Calculated properties

[rev-vdW-DF2] CC(CF3)O adsorbed on the Ir(211) surface: minimum bond length from adsorbed-species carbon to surface iridium = 2.03 Å, minimum bond length from adsorbed-species oxygen to surface iridium = 2.00 Å, maximum C-C bond length within the adsorbate = 1.53 Å, internal C-O bond length of the adsorbate = 1.37 Å, internal C-F bond length of the adsorbate = 1.35 Å